Calculated properties

1. bixbyite In2O3 (Ia-3), C on O's site next to interstitial H, charge -1: r²SCAN mean QTAIM charge q(In) of 3 atoms 2.2 Å from the centre of the defect 1.76 e, Bader charge of one O atom 2.5 Å from the defect center -1.29 e, Bader charge of one O atom 2.8 Å from the defect center -1.30 e, Bader charge of one In atom 2.9 Å from the defect center 1.88 e, mean QTAIM charge q(O) of 2 atoms 2.9 Å from the centre of the defect -1.29 e, Bader charge of one In atom 3.3 Å from the defect center 1.92 e
2. amorphous SiO2 with 4.1 OH per nm², Si atom (in C3H7ClSi; bonded to C and Cl, and to 2 O of the surface) of the adsorbed product of the step O-H* + O-Si(nPr)Cl2* → (O)2Si(nPr)Cl* + HCl (earlier: Si(nPr)Cl3 binds at O-H and loses Cl as HCl), coverage 0.69 per nm²: r²SCAN+rVV10 (remark: one small patch, and a learned potential made the glass; the surface is metastable, as it has a lower form; the product may have lower forms) d_Si-C 1.84 angstrom, d_Si-Cl 2.05 angstrom, closest Si–O contact distance to the surface 1.63 angstrom, longest Si–O(surf) bond length 1.66 angstrom, vertical offset Δz from the highest non-H atom of the pre-adsorption surface 0.6 angstrom
3. the gas-phase ion-pair formation e⁻ + ZnPh2 → ZnPh⁺ + Ph⁻ + e⁻: PBE0-D3(BJ)//ωB97X-D3(BJ) (remark: not checked against measurements) E_th (thermochemical, 0 K) 9.60 eV
4. the gas-phase dissociative ionization e⁻ + GeMe(NH2)3 → GeMe(NH2)2⁺ + NH2 + 2 e⁻: CCSD(T)//ωB97X-D3(BJ) (remark: not checked against measurements) E_th (thermochemical, 0 K) 9.70 eV
5. adsorbate-free W(110), surface W atom (bonded to 10 W, and to C of the adsorbate; 0.1 Å above the adsorbate-free surface's top heavy atom) beside intact adsorbed pyridine, coverage 0.88 per nm²: r²SCAN ΔSCF on r²SCAN+rVV10 geometries (remark: its lab check passed, but had no case like this) binding energy of the W 4f7/2 photoemission line (zero at the Fermi level, calibrated using one measured line) 31.30 eV, binding energy offset of the tungsten 4f7/2 photoemission peak from the substrate's own peak -0.09 eV, W 4f7/2 XPS shift due to initial-state effects, measured from the substrate's own peak 0.05 eV, final-state component of the W 4f7/2 CLS (referenced to the substrate line) -0.14 eV
6. the reaction BBB* → B2* + B* on Ru(0001): harmonic transition-state theory on RPBE//rev-vdW-DF2 log₁₀ of the forward rate constant k_f (s⁻¹) at 200 °C 4.5, log₁₀ of the forward rate constant k_f (s⁻¹) at 300 °C 6.0, log₁₀ of the forward rate constant k_f (s⁻¹) at 400 °C 7.1, common logarithm of the rate constant of the back reaction in s⁻¹ per site, at 300 °C and unit coverages 9.4
7. vacancy-compensated antipolar Pbca-HfO2 (6.25 cation% La, 6.25 cation% Y, 3.12% of O sites vacant), stress-free, one quasi-random Hf28La2Y2O62 cell: DFT-LDA (remark: not checked against measurements) relative energy with respect to the ferroelectric Pca2_1 phase -2.2 meV per formula unit
8. Cu (Fm-3m), free-standing 0.72 nm thick (100) film, 4 atomic layers, with 7.8 O atoms/nm² adsorbed in an ordered layer on the top face, 300 K, current along [011]: RPBE on rescaled r²SCAN geometries (remark: not checked against measurements) Sharvin conductance per unit width with E_F shifted by -0.2 eV 6.30 G₀/nm, Sharvin conductance per unit width with E_F shifted by -0.1 eV 6.69 G₀/nm, Sharvin conductance per unit width with E_F shifted by +0.1 eV 8.03 G₀/nm, Sharvin conductance per unit width with E_F shifted by +0.2 eV 8.50 G₀/nm